{"formula": "NiCuS2", "sg": "Cmc2_1", "xc": "r²SCAN", "elastic shear modulus [GPa]": 23, "elastic modulus [GPa]": 64}
{"formula": "Ti2Hf2N3", "sg": "C2/m", "xc": "the bands' velocities (r2SCAN, with PBEsol's spin-orbit correction)", "ħω_p (r2SCAN, incl. any SOC correction) [eV]": 3.69}
{"formula": "TlSr3Li", "sg": "Cmcm", "xc": "r2SCAN+rVV10", "crystallographic density D_x [g/cm^3]": 4.14, "energy above the lowest-energy combination of other phases [meV per atom]": 22, "E_coh [eV atom⁻¹]": 2.20, "DOS at the Fermi level [per eV per atom]": 0.67}
{"formula": "Hf3Pb4TeO13", "sg": "R3m", "case": "(20-25)-oriented surface", "xc": "r²SCAN", "γ_surf [J m-2]": 1.0}